formula, symmetry, system, method, oxygen vacancy energy E_vac with the random-phase approximation (RPA) correction [eV]
mercury cadmium oxide (HgCdO2), "C2/m, No. 12", V(O)[0], r2SCAN with the RPA's correction, 1.85
copper manganese oxide (Cu3Mn3O8), "C2/m, No. 12", V(O)[0], r2SCAN with the RPA's correction, 2.62